AgSc(SO4)2 in C2/m, holes | HSE06+SOC | (S²σ/τ)_max at T = 300 K: 11 ×10¹⁰ W/(m K² s) | (S²σ/τ)_max at T = 600 K: 11 ×10¹⁰ W/(m K² s) | (S²σ/τ)_max at T = 900 K: 9.1 ×10¹⁰ W/(m K² s)